DFT results

We ran harmonic transition-state theory on RPBE//rev-vdW-DF2 on the reaction Rh(acac)(cod)* → Rh(cod)* + acac* on Rh(111) precovered with 2.5 CH3 per nm² (1.57 nm² cell, acac: acetylacetonate, cod: 1,5-cyclooctadiene) (remark: the layer rearranges into a higher form than its reference, and a lower one may exist; the search may have missed a lower arrangement of the layer; any barrier to entering the layer is left out; DFT didn't follow the whole path; may be too fast, as any rise to the separated fragments isn't counted) and found that its log10 of the reaction probability per collision from the gas (300 °C, if the layer doesn't block it) is -13.3.

When the splitting of Si₂H₆* into 2 SiH₃* on the ruthenium (0001) facet bearing an acetylacetonate (acac) adlayer of 1.9 ligands per nm² (1.59 nm² cell, acac: acetylacetonate) is calculated with harmonic transition-state theory on r²SCAN+rVV10//rev-vdW-DF2 (remark: the same calculation in rev-vdW-DF2 missed its lab check on clean surfaces' barriers; the barrier may be too high, as the path starts above the reactants' lowest state; an earlier saddle may be higher), the log10 of the reaction probability per collision from the gas (300 °C, if the layer doesn't block it) is 0.0.

When the reaction CH3OH* → CH3* + OH* on Mo(110) precovered with 1.8 CH2CHCHCH2 per nm² (1.12 nm² cell) is calculated with harmonic transition-state theory on RPBE//rev-vdW-DF2 (remark: the layer has a lower arrangement that the search missed; any barrier to entering the layer is left out), the log10 of the reaction probability per collision from the gas (300 °C, if the layer doesn't block it) is -10.4.

When bond cleavage in Si₃H₈* giving SiH₃SiH₂SiH₂* + H* on Si-terminated C54-TiSi₂(111) after preadsorption of 15.4 F atoms nm⁻² (surface cell area 1.36 nm²) is calculated with harmonic transition-state theory on rev-vdW-DF2 (remark: this method missed its lab check on clean surfaces' barriers; the layer has a lower arrangement that the search missed; the surface itself rearranges; counts from the reactant's rearranged layer; may include a further rebuilding of the surface), the log10 of the reaction probability per collision from the gas (300 °C, if the layer doesn't block it) is -14.8.

When the reaction Ni(CH2CHCH2)(Cp)* → Ni(CH2CHCH)(Cp)* + H* on Ni-terminated δ-Ni2Si(100) (axes b < a < c) precovered with 1.9 CH2CHCH2 per nm² (surface cell area 1.05 nm²) is calculated with harmonic transition-state theory on RPBE//rev-vdW-DF2 (remark: the layer rearranges into a higher form than its reference, and a lower one may exist; may be too fast, as any rise to the separated fragments isn't counted), the log10 of the reaction probability per collision from the gas (300 °C, if the layer doesn't block it) is -15.6.

We ran harmonic transition-state theory on r²SCAN+rVV10//rev-vdW-DF2 on the reaction Ir(cod)(Cp)* → Ir(cyclo[CCH2CH2CHCHCH2CH2CH])(Cp)* + H* on Ir(211) precovered with 7.7 CO per nm² (1.82 nm² cell, cod: 1,5-cyclooctadiene) (remark: the same calculation in rev-vdW-DF2 missed its lab check on clean surfaces' barriers; any barrier to entering the layer is left out; may be too fast, as any rise to the separated fragments isn't counted) and found that its log10 of the reaction probability per collision from the gas (300 °C, if the layer doesn't block it) is 0.0.

We ran harmonic transition-state theory on optB88-vdW//rev-vdW-DF2 on the reaction Sc(MeCp)3* → Sc(MeCp)2* + (MeCp)* on Al/Sc-terminated Al3Sc(111) precovered with 15.3 Al per nm² (surface cell area 2.03 nm²) (remark: the same calculation in rev-vdW-DF2 missed its lab check on clean surfaces' barriers; the barrier may be too high, as the path starts above the reactants' lowest state; only an estimate, as no saddle converged; may be too fast, as any rise to the separated fragments isn't counted) and found that its log10 of the reaction probability per collision from the gas (300 °C) is -2.5.

We ran harmonic transition-state theory on RPBE//rev-vdW-DF2 on the reaction Ta(CH3)3Cl2* → Ta(CH2)(CH3)2Cl2* + H* on Al-terminated Al3Ta(110) precovered with 17.2 Al per nm² (1.4 nm² cell) (remark: the barrier may be too high, as the path starts above the reactants' lowest state; a lower path, on which other bonds change too, may exist; may be too fast, as any rise to the separated fragments isn't counted) and found that its log10 of the reaction probability per collision from the gas (300 °C) is -24.2.

When the reaction AlH3(N(CH3)3)* → AlH2(N(CH3)3)* + H* on Al/Ir-terminated IrAl(110) precovered with 3.9 Al per nm² (1.02 nm² cell) is calculated with harmonic transition-state theory on rev-vdW-DF2 (remark: this method missed its lab check on clean surfaces' barriers; the barrier may be far too high, as the path may not begin at the reactant's lowest pose; the saddle has no imaginary mode on a rigid slab; an earlier saddle may be higher; may be too fast, as any rise to the separated fragments isn't counted), the log10 of the reaction probability per collision from the gas (300 °C) is 0.0.

When the reaction Al(CH3)3* → Al(CH3)2* + CH3* on Al-terminated γ-TiAl(110) precovered with 17.5 F per nm² (surface cell area 1.37 nm²) is calculated with harmonic transition-state theory on r²SCAN+rVV10//rev-vdW-DF2 (remark: the same calculation in rev-vdW-DF2 missed its lab check on clean surfaces' barriers; the layer has a lower arrangement that the search missed; the barrier may be too high, as the path starts above the reactants' lowest state; the surface itself rearranges; the search may have missed a lower arrangement of the layer; may include a further rebuilding of the surface; any barrier to entering the layer is left out; the slab's lower magnetic state isn't used), the log10 of the reaction probability per collision from the gas (300 °C, if the layer doesn't block it) is -3.3.

When the reaction Cu(dmap)2* → Cu(dmap)* + dmap* on Al-terminated θ-CuAl2(001) precovered with 21.9 Cu per nm² (1.83 nm² cell, dmap: 1-dimethylamino-2-propoxide) is calculated with harmonic transition-state theory on r²SCAN+rVV10//rev-vdW-DF2 (remark: the same calculation in rev-vdW-DF2 missed its lab check on clean surfaces' barriers; the layer has a lower arrangement that the search missed; the saddle has no imaginary mode on a rigid slab; the layer rearranges into a lower form than its reference; the layer is metastable; may be too fast, as any rise to the separated fragments isn't counted), the log10 of the reaction probability per collision from the gas (300 °C) is 0.0.

When the reaction WBr5* → WBr4* + Br* on Si-terminated tetragonal WSi2(112) precovered with 5.6 I per nm² (1.24 nm² cell) is calculated with harmonic transition-state theory on optB88-vdW//rev-vdW-DF2 (remark: the same calculation in rev-vdW-DF2 missed its lab check on clean surfaces' barriers; the layer has a lower arrangement that the search missed; the surface itself rearranges; the layer rearranges into a higher form than its reference, and a lower one may exist; may include a further rebuilding of the surface; any barrier to entering the layer is left out; may be too fast, as any rise to the separated fragments isn't counted), the log10 of the reaction probability per collision from the gas (300 °C, if the layer doesn't block it) is -3.1.

When the dissociation of Co(CO)₄* into Co(CO)₃* and CO* on the Co/Si-terminated CoSi(100) surface precovered with 13.7 Si atoms per nm² (surface cell area 1.17 nm²) is calculated with harmonic transition-state theory on rev-vdW-DF2 (remark: this method missed its lab check on clean surfaces' barriers; the saddle has no imaginary mode on a rigid slab; the surface itself rearranges; may be too fast, as any rise to the separated fragments isn't counted), the log10 of the reaction probability per collision from the gas (300 °C) is 0.0.

We ran harmonic transition-state theory on rev-vdW-DF2 on the dissociation of adsorbed AlI₃ into adsorbed AlI₂ and I on the Cl-covered, Al-terminated Al₃Ti(110) surface (10.0 Cl nm⁻²) (surface cell area 1.4 nm²) (remark: this method missed its lab check on clean surfaces' barriers; the layer has a lower arrangement that the search missed; the surface itself rearranges; may include a further rebuilding of the surface; may be too fast, as any rise to the separated fragments isn't counted) and found that its log10 of the reaction probability per collision from the gas (300 °C, if the layer doesn't block it) is -9.5.